DFT results

compound & symmetry & functional & result \\
\hline
Sc2Y & Cm & r²SCAN & plasma frequency 2.59 eV; rms Fermi velocity 2.87 ×10⁵ m/s; resistivity times mean free path 22.1 ×10⁻¹⁶ Ω m²; lowest plasma frequency 2.31 eV; highest plasma frequency 2.89 eV; resistivity times mean free path along best axis 18.2 ×10⁻¹⁶ Ω m² \\
Co5Sr2B4 & Fmmm & r²SCAN & plasma frequency 2.54 eV; rms Fermi velocity 2.59 ×10⁵ m/s; resistivity times mean free path 22.3 ×10⁻¹⁶ Ω m²; lowest plasma frequency 2.29 eV; highest plasma frequency 2.94 eV; resistivity times mean free path along best axis 16.8 ×10⁻¹⁶ Ω m² \\
Ru2YCaSi2 & P4mm & r²SCAN & plasma frequency 2.84 eV; rms Fermi velocity 3.39 ×10⁵ m/s; resistivity times mean free path 21.5 ×10⁻¹⁶ Ω m²; lowest plasma frequency 2.17 eV; highest plasma frequency 3.12 eV; resistivity times mean free path along best axis 18.4 ×10⁻¹⁶ Ω m² \\
RhTbSb & Pnma & r²SCAN & plasma frequency 3.52 eV; rms Fermi velocity 4.67 ×10⁵ m/s; resistivity times mean free path 19.5 ×10⁻¹⁶ Ω m²; lowest plasma frequency 2.72 eV; highest plasma frequency 4.45 eV; resistivity times mean free path along best axis 12.0 ×10⁻¹⁶ Ω m² \\
ordered BaMg2Sn1.5Ge0.5 & P-4m2 & r²SCAN & plasma frequency 4.21 eV; rms Fermi velocity 9.24 ×10⁵ m/s; resistivity times mean free path 28.8 ×10⁻¹⁶ Ω m²; lowest plasma frequency 0.67 eV; highest plasma frequency 5.13 eV; resistivity times mean free path along best axis 19.5 ×10⁻¹⁶ Ω m² \\
Y5Sr & Amm2 & r²SCAN & plasma frequency 2.08 eV; rms Fermi velocity 2.52 ×10⁵ m/s; resistivity times mean free path 31.4 ×10⁻¹⁶ Ω m²; lowest plasma frequency 1.39 eV; highest plasma frequency 2.60 eV; resistivity times mean free path along best axis 23.8 ×10⁻¹⁶ Ω m² \\
Zr3Cu4Ga2 & C2/m & r²SCAN & plasma frequency 3.09 eV; rms Fermi velocity 3.15 ×10⁵ m/s; resistivity times mean free path 17.5 ×10⁻¹⁶ Ω m²; lowest plasma frequency 2.58 eV; highest plasma frequency 3.51 eV; resistivity times mean free path along best axis 13.7 ×10⁻¹⁶ Ω m² \\
Al12Ni & Im-3 & r²SCAN & plasma frequency 6.92 eV; rms Fermi velocity 8.62 ×10⁵ m/s; resistivity times mean free path 9.55 ×10⁻¹⁶ Ω m² \\